compound; space group; case; theory; remark; result
Co(CH2CHCH2)(CO)3(a) → Co(CH2CHCH2)(CO)2(a) + CO(a) on Si-terminated CoSi2(111) with 2.7 adsorbed N(CH3)2 per nm²; -; 1.49 nm² of surface per periodic cell; harmonic transition-state theory on optB88-vdW//rev-vdW-DF2; "the same calculation in rev-vdW-DF2 missed its lab check on clean surfaces' barriers; the path may rise further; only an estimate, as no saddle converged; may be too fast, as any rise to the separated fragments isn't counted"; "log10 of the forward rate coefficient in s⁻¹ at 200 °C 7.3; log10 of the forward rate coefficient in s⁻¹ at 300 °C 7.9; log10 of the forward rate coefficient in s⁻¹ at 400 °C 8.4"
CHF3 adsorbed on GaN(0001), with OH on three in four of the top Ga atoms and H2O on the rest; -; coverage 0.95 per nm², intact; r²SCAN+rVV10; "the slab has an unscreened polarization field; the surface is metastable, as it has a lower form"; "net charge of the adsorbed species by Bader partitioning -0.03 e; vacuum level shift ΔE_vac due to adsorption 0.49 eV"
C6H6* → cyclo[CCHCHCHCHCH]* + H* on the Rh(100) surface; -; -; harmonic transition-state theory on rev-vdW-DF2; this method missed its lab check on barriers; "log10 of the forward rate coefficient in s⁻¹ at 200 °C -0.2; log10 of the forward rate coefficient in s⁻¹ at 300 °C 2.1; log10 of the forward rate coefficient in s⁻¹ at 400 °C 3.8; log10 of the site-normalized backward rate constant in s⁻¹ at unit coverages, 300 °C 8.8; log10 of the reactive sticking coefficient at 300 °C 0.0"
low quartz (SiO2); -; Sn-Mg pair (SnSi–MgSi), ground-state configuration in each charge state; HSEsol; "the supercell may bias an open shell's anisotropy; not checked against measurements"; "P_min (q = -1, EF at VBM), lowest principal value of the elastic dipole tensor Pij (P > 0 for expansion) -6.0 eV; median eigenvalue of Pij for q = -1 and EF = Ev (positive = lattice expansion) 2.1 eV; maximum eigenvalue of the elastic dipole tensor Pij for q = -1 and EF = E_VBM (positive = expansive) 11.6 eV"
W substituting for Al at the coincidence interface of NiAl(110) with Ru(0001); -; one solute atom per 0.93 nm², matched at 8:15 surface cells, rotated by 30°, Ru strained by -0.2% and -2.2%; RPBE; "the same calculation in r2SCAN missed its lab check; an idealized interface, with no sites tried inside the Ru; the conductor would break within itself first"; Rice-Wang change in work of separation per solute atom, solute on the Ru fracture surface (negative if embrittling) 2.14 eV
diamond-cubic Ge; Fd-3m; F-F pair (F_i–F_i), at the measured lattice, charge 0, C2h symmetry, local vibrational mode: the 3rd highest of 4, shared by the defect's F and F; DFT-r2SCAN; the cell may be too small; "harm. freq. 338 cm^-1; harmonic vibrational frequency (64-site supercell, single k-point) 342 cm^-1"
reaction Zr(CH3)2* + H* → Zr(CH3)* + CH4* on Si-terminated ZrSi2(021) (axes c < a < b); -; -; optB88-vdW//rev-vdW-DF2; "the same calculation in rev-vdW-DF2 missed its lab check; the saddle is only one stage's, and another may be higher; DFT didn't follow the whole path"; activation energy relative to the separately adsorbed reactants 1.11 eV
CH3 adsorbed on Al-terminated γ-TiAl(110) precovered with 3.7 CH3CH(CH3)O per nm²; -; 1.37 nm² of surface per periodic cell; r²SCAN+rVV10//rev-vdW-DF2; "the same calculation in rev-vdW-DF2 missed its lab check on clean surfaces; the search may have missed a lower arrangement of the layer; the slab's lower magnetic state isn't used"; "ΔE_ads (negative for stable adsorption) -1.79 eV; change in adsorption energy relative to the clean surface (positive = weaker binding) -0.10 eV"
fluorinated TiO2 anatase (001) with on-top F at 4.7 per nm²; -; etch step HF(g) → F (on 1 Ti) + H (on 1 O), with the surface's Ti-F formed (HF splitting its H-F bond, starting over Ti and O), simulation cell with a 1.28 nm² cross-section parallel to the surface; HSE06-D3(BJ)//r²SCAN+rVV10; not checked against measurements; "E_ads of the reactant prior to reaction (more negative = stronger binding) -0.27 eV; E(product) − E(separated reactants) -0.70 eV"
FE Hf0.5Zr0.5O2(111) (Pca2_1) between (111)-oriented iridium plates with no voltage across them; -; 6 cation planes thick, ordered alloy, fcc Ir strained to fit the film, abrupt single-domain model, polarization counted from cubic fluorite, with 1/2 O removed for each outermost cation at its top interface, polarized toward the top interface; TASK on r²SCAN+rVV10 geometries; not checked against measurements; n-type Schottky barrier shift at the top interface with respect to the stoichiometric case -0.36 eV
clean GaP(001)-2×4 with mixed dimers; -; "reaction H2O(g) → OH* + H* (dissociative adsorption; OH goes to the Ga atom and H to the P atom) at the two atoms of one dimer (bare Ga and bare P), calculated in a cell of 2.36 square nanometers"; RPBE//r²SCAN+rVV10; r2SCAN+rVV10 missed its lab check on barriers; "activation energy from the adsorbed state 0.75 eV; transition-state energy relative to the separated reactants 0.55 eV; reverse barrier 0.95 eV"
gaseous YCl2(NMe2)⁺; -; doublet, cation of: dichloro(dimethylamido)yttrium; ωB97X-D3(BJ); -; "yttrium–chlorine distance (centre to ligand) 2.382 Å; Y–N distance 2.344 Å; θ(Cl–Y–Cl) 120 degrees; smallest Cl–Y–N bond angle 101 degrees; maximum Cl-Y-N angle 102 degrees"
chlorinated monoclinic HfO2(-111) with 2.3 terminal and 6.9 bridging Cl per nm²; -; one impact of a neutral 50 eV Ar atom, perpendicular incidence, impact site 0.1 Å from the centre of the largest hollow among the top atoms, path missing O (0.6 Å below the top) by 0.14 Å and Hf (0.1 Å below the top) by 1.89 Å, slab temperature 0 K, at the time of peak projectile force; PBEsol on r²SCAN geometries; "not checked against measurements; one trajectory, not a mean"; E_pot relative to the resting slab plus the isolated projectile 18.68 eV
monoclinic HfO2(001) film on an amorphous SiO2 substrate; -; "Hf atom (bonded to 5 O at 2.07 to 2.31 Å and 1 Hf at 3.16 Å; 1.8 Å from the defect's centre; 1.6 Å into the monoclinic HfO2 from the interface) at an O vacancy (charge -1; spin moment 1 μB; 0.8 Å into the monoclinic HfO2 from the interface) in a stack"; HSE06 ΔSCF; "atoms' shifts narrowly missed their lab check; one small model of the interface; the mean of any spin-split line; the frozen core made Hf's shifts 21% too large in test molecules"; EB(Hf 4f) − mean EB(Hf 4f, interior of defect-free monoclinic HfO2) -1.92 eV
bromine-passivated Si(100)-2×1 surface with one bromine atom on each dimer atom; -; "etch step (*Si)2SiBr2 + HF(g) → (*Si)SiBr2F + *SiH (HF breaking the Si-Si back bond; once the site has reacted with 1 Br2), computational cell spanning 1.18 nm² in the surface plane"; transition-state theory on HSE06-D3(BJ)//r²SCAN+rVV10; "r2SCAN+rVV10 missed its lab check on barriers; includes the strain of a crowded layer; one ligand starts as a bridge to another atom"; "log base 10 of the number of barrier crossings per second per open site from the gas at 25 °C and 1 Torr -25.5; log base 10 of the number of barrier crossings per second per open site from the gas at 250 °C and 1 Torr -13.5; log base 10 of the number of barrier crossings per second per open site from the gas at 600 °C and 1 Torr -7.1; log10 of the rate constant in s⁻¹ for passage from the adsorbed state through the TS at 25 °C -19.2; log10 of the rate constant in s⁻¹ for passage from the adsorbed state through the TS at 250 °C -6.3"
a-InGaZnO (In:Ga:Zn = 2:1:1); -; "In atom (bonded to 5 O; 3.90 Å from the defect) at an O vacancy with one H 2.1 Å away (charge -1; as H on metal; the missing O was bonded to 2 Ga and 1 Zn; the metals nearest to the vacant site are Ga at 1.6 Å, Zn at 1.9 Å, Ga at 1.9 Å, Ga at 2.7 Å and Zn at 3.4 Å)"; LAK on r²SCAN geometries; "such values missed their lab check, which had only other elements; a learned potential made the glass; it may ionize in a larger cell; metals trap two of the electrons, and in HSE06 such forms are almost never as stable as charge +1"; quadrupole coupling constant C_Q of ¹¹⁵In -164 MHz
the reaction Ir(MeCp)(cod)* + O* → Ir(cyclo[C(CH2)CHCHCHCH])(cod)* + OH* on Ir(211) precovered with 7.7 O per nm²; -; 1.82 nm² cell, cod: 1,5-cyclooctadiene; rev-vdW-DF2; "this method missed its lab check on clean surfaces' barriers; it binds differently on the clean surface; the clean surface's cell may differ in width"; transition-state destabilization relative to the clean surface, both energies referenced to the gas (positive = less stable) 3.00 eV
Mo(110)-(2×1) with 0.5 ML of O in threefold hollow sites; -; "Hf atom (in C12H30HfN3; bonded to 3 N, and to 2 O of the surface) of reacted Hf(NEt2)4 (split into C12H30HfN3 (on O) and C4H10N (on Mo)), coverage 0.55 × 10¹⁴ cm⁻²"; r²SCAN ΔSCF on r²SCAN+rVV10 geometries; "its lab check passed, but had no case like this; its calibration, in a metal, may not carry over; other products may be lower; less sure for a transition metal in a compound"; EB(Hf 4f7/2) (EF = 0, calibrated to one experimental line) 15.71 eV
the reaction [CH3][N]1[SiH]2[N]([CH3])[C]12[CH3]* → cyclo[C(CH3)N(CH3)SiHN(CH3)]* on Ni(111); -; -; optB88-vdW//rev-vdW-DF2; "the same calculation in rev-vdW-DF2 missed its lab check; it probably has a faster way to split; further bonds break past the saddle; the top lies below the separated reactants or products"; "forward activation barrier from the adsorbed reactant 0.47 eV; Ea,app (from the gas-phase reactant) -3.08 eV"
Ge dangling bond with three Ge back-bonds in the near-interface region of Ge(001) covered by Al2O3; -; 0.6 Å into the Ge from interface 2, the lower (001) face of Ge against Al2O3, total charge -1, reaction: Ge-H + H in a bond of the channel → bare Ge + H2; HISS + transition-state theory with a kT/h prefactor; "one path at one site in one model; the bonds that change differ from those named; not checked against measurements"; "common logarithm of the forward rate coefficient in s⁻¹, with zero-point correction, at 125 °C 3.7; common logarithm of the forward rate coefficient in s⁻¹, with zero-point correction, at 400 °C 7.7"
the reaction Hf(N(CH3)2)(NH2)(Cp)* → Hf(N(CH3)2)Cp(NH)* + H* on Hf/N-terminated HfN(100); -; -; harmonic transition-state theory on r²SCAN+rVV10//rev-vdW-DF2; "the same calculation in rev-vdW-DF2 missed its lab check on barriers; the barrier may be too low, as DFT didn't follow the whole path"; "log10 of the forward rate coefficient in s⁻¹ at 200 °C 5.7; log10 of the forward rate coefficient in s⁻¹ at 300 °C 7.0; log10 of the forward rate coefficient in s⁻¹ at 400 °C 7.9; log10 of the site-normalized backward rate constant in s⁻¹ at unit coverages, 300 °C -1.0"
dissociation of adsorbed CH3CH(CH3)OH into adsorbed CH3CH(CH3)O and H on Ru(0001) with 1.3 preadsorbed ethylbenzene molecules per nm²; -; 1.59 nm² cell, PhEt: ethylbenzene; RPBE//rev-vdW-DF2; the clean surface's cell may differ in width; transition-state destabilization relative to the clean surface, both energies referenced to the gas (positive = less stable) 0.05 eV
Mg/La co-doped SrZrO3 perovskite (1 Mg replacing Zr and 2 La replacing Sr per 8 f.u.); -; most stable configuration found, fully relaxed, P1 symmetry, pseudocubic a ≤ b ≤ c; PBEsol on r²SCAN+rVV10 geometries; not checked against measurements; "a-axis Born effective charge averaged over the Zr atoms 5.66 e; mean Born charge of zirconium in the b direction 5.71 e; average Born effective charge of Zr along the c axis 5.67 e; a-axis Born effective charge averaged over the Mg atoms 2.43 e; mean Born charge of magnesium in the b direction 2.33 e; average Born effective charge of Mg along the c axis 2.42 e"
amorphous In-Ga-Zn oxide (In:Ga:Zn = 1:1:2); -; "O atom (bonded to 2 Ga and 1 Zn; 2.80 Å from the defect) at an O vacancy holding two H (charge 0; as two H on metals; the missing O was bonded to 1 Ga and 2 Zn; nearest metals Ga at 1.9 Å, Zn at 1.9 Å, Zn at 2.1 Å, Zn at 3.1 Å and Ga at 3.3 Å)"; DFT-r2SCAN; "not checked against measurements; a learned potential made the glass; with the core hole its sign may differ"; "O 1s BE shift (initial state only) vs. mean O BE of the defect-free film 0.15 eV; initial-state ΔBE(O 1s) vs. the same atom without the defect -0.18 eV"